Simulation summary

Mn3PtNi8 (C2/m, no. 12); DFT (PBE) (remark: doubtful: it includes the strain energy of another functional's geometry); formation enthalpy -0.13 eV/atom
NiPt7Si8 (Pm); LAK (remark: doubtful: it includes the strain energy of another functional's geometry); formation enthalpy -0.56 eV/atom
BaMnAu2 (P4/mmm, no. 123); DFT (PBE) (remark: doubtful: it includes the strain energy of another functional's geometry); formation enthalpy -0.19 eV/atom
Al3AsSb2 (Imm2, no. 44); PET-MAD-S 1.6 (machine-learned potential); formation enthalpy -0.36 eV/atom
CoNiSi2 (P21, no. 4); DFT (PBE) (remark: doubtful: it includes the strain energy of another functional's geometry); formation enthalpy -0.45 eV/atom
BeGa2P2S (P-6m2, no. 187); DFT (r2SCAN); formation enthalpy -0.10 eV/atom
Y2ScAlN4 (R3m, no. 160), R3m chemical order, 10% hetero-pairs; LAK (remark: doubtful: it includes the strain energy of another functional's geometry); formation enthalpy -1.60 eV/atom
La3CrO6 (Cmc21, no. 36); PBE+U; formation enthalpy -3.42 eV/atom
TaIrO4 (Cmmm); DFT (r2SCAN); formation enthalpy -2.01 eV/atom
CSi3O8 (C2, no. 5); DFT (PBE) (remark: doubtful: it includes the strain energy of another functional's geometry); formation enthalpy -2.24 eV/atom
Fe5Co3Pt2 (P4/mmm, no. 123); MACE-MPA-0 (machine-learned potential); formation enthalpy -0.10 eV/atom
K2Co3ZrF12 (R-3m, no. 166); PBE+U; formation enthalpy -2.99 eV/atom